PBEsol run on ordered MoGe₀.₂₅Sn₀.₇₅ (P4̄3m, #215) finished: heat of formation = 1.63 eV atom⁻¹
HSE06 run on ordered Ba₀.₂₅Ca₀.₇₅S (P4/mmm, #123) finished: volume per atom = 26.0 Å3/atom
mBEEF run on Be₄NaAs₃ (R3̄m, #166) finished: mh* (harmonic average over directions) = 0.349 m_e
r2SCAN run on MgCdSe2 (P4/mmm) finished: unit cell dimension a = 3.956 Å, lattice parameter c = 5.602 Å, density ρ = 5.582 g/cm3, average nearest-neighbour interatomic distance = 2.797 Å
GFN1-xTB (tight binding) run on ordered In₀.₈Al₀.₂N (Imm2, #44), uniaxial strain ∥ [010]: +1.2% finished: volume per atom = 16.3 Å3/atom
HSE06 run on Fr₂SbIBr₄ (I4mm, #107) (remark: without LO-TO splitting) finished: highest optical phonon frequency at Γ = 201 1/cm
PBEsol run on Ti2Ru3Sb2 (R3m) finished: incompressibility = 196 GPa
PBEsol run on InCsTe (P3m1, #156) finished: volume per atom = 42.7 Å3/atom
Stillinger-Weber (force field) run on Zn₄HgSSe₄ (R3m, #160), (101̄0) plane strained biaxially by -1% finished: frequency of the lowest Γ-point optical mode (negative values denote imaginary frequencies) = 35.38 1/cm
optB86b-vdW run on ZnIn₂Ba₃ (P4/mmm, #123) (remark: doubtful: it includes the strain energy of another functional's geometry) finished: heat of formation = -0.37 eV atom⁻¹
PBEsol+SOC run on In3P2As (P3m1) (remark: doubtful: the gap is so narrow that the bands may be crossed or inverted) finished: calculated electronic band gap = 0.05 eV
PBEsol run on Zn₃CdS₂Se₂ (Amm2, #38), in the MgZn₃S₂Se₂ lattice finished: calculated min. direct gap = 1.160 eV
LDA run on RhLiS₂ (P3̄m1, #164) finished: volume per atom = 14.9 Å3/atom
PET-OMAD-S (machine-learned potential) run on BiCdCsCl₆ (P312, #149), in the TlCdBiCl₆ lattice (remark: without LO-TO splitting) finished: highest optical phonon frequency at Γ = 258 1/cm
SevenNet-0+D3(BJ) (machine-learned potential) run on Al2SnSi3O11 (P1) (remark: doubtful: the cell and its end members may not have kept one structure) finished: mixing enthalpy with respect to P1̄ Al₂Si₄O₁₁ and P1̄ Al₂Sn₄O₁₁ = 62.08 meV/atom
PBEsol run on V2Nb2CN3 (Amm2) finished: Debye characteristic temperature from elastic data = 819.4 K
LDA run on Zn₂Mg₂Ba (Cmmm, #65) finished: calculated electronic band gap = 0.00 eV
rVV10 run on WHfS₂Te₂ (P6̄m2, #187) finished: incompressibility = 44 GPa
r2SCAN run on Al₄CdSb₄Se (R3m, #160) finished: heat of formation = -0.38 eV atom⁻¹
HSE06+D3(BJ) run on Ti3S2Se2Te2 (P3m1) finished: volume per atom = 20.9 Å3/atom
HSE06 run on ordered Ba₀.₇₅Ca₀.₂₅ (Fm3̄m, #225) finished: electronic density of states near the Fermi level (within about 0.2 eV) = 1.492 states/eV per atom
rVV10 run on AlHgSI (P3m1, #156) finished: calculated min. direct gap = 0.407 eV
PET-OMat-S (machine-learned potential) run on In₃Ni₂Sr (P6/mmm, #191) finished: volume per atom = 21.6 Å3/atom
rVV10 run on Po3Se4S2 (P1) finished: heat of formation = -0.07 eV atom⁻¹
PET-OMat-S (machine-learned potential) run on AgCuIn2S4 (I-42m) finished: frequency of the lowest Γ-point optical mode (negative values denote imaginary frequencies) = 38.42 1/cm, Tr(κL)/3 at 300 K = 2.047 W m⁻¹ K⁻¹, κL (⊥ c, 300 K) = 2.178 W m⁻¹ K⁻¹, c-axis lattice thermal conductivity at 300 K = 1.784 W m⁻¹ K⁻¹, orientation-averaged phonon thermal conductivity at 300 K for isotopically pure material = 2.053 W m⁻¹ K⁻¹
MACE-MPA-0 (machine-learned potential) run on Rb2Li2SnO4 (C2/m) finished: incompressibility = 65 GPa
optB88-vdW run on Zn₂AuSc (Fm3̄m, #225) finished: calculated electronic band gap = 0.00 eV
PET-OMat-S (machine-learned potential) run on Ca₂Cs₄TeS₃ (Cm, #8) finished: heat of formation = -1.40 eV atom⁻¹
r2SCAN run on AlGaCuTi (Pmmm, #47) finished: electronic density of states near the Fermi level (within about 0.2 eV) = 0.413 states/eV per atom, mean Fermi speed = 4.963 10⁵ m/s, orientationally averaged unscreened plasma frequency = 4.702 eV, ρ0λ averaged over transport directions = 13.46 10⁻¹⁶ Ω m²
PBEsol run on GaPt₂Ti (P6₃/mmc, #194) finished: incompressibility = 202 GPa
PET-OMAD-S (machine-learned potential) run on GaIn₂Ag (Cm, #8) finished: Hill shear modulus = 10.68 GPa, Hill Young's modulus EH = 30.10 GPa, VRH Poisson's ratio = 0.409, longitudinal sound speed in the polycrystalline material = 2.948 km/s, isotropic aggregate VS = 1.155 km/s, Debye characteristic temperature from elastic data = 141.0 K
HSE06 run on HfIn₂MgO₆ (R3, #146) finished: frequency of the lowest Γ-point optical mode (negative values denote imaginary frequencies) = 124.7 1/cm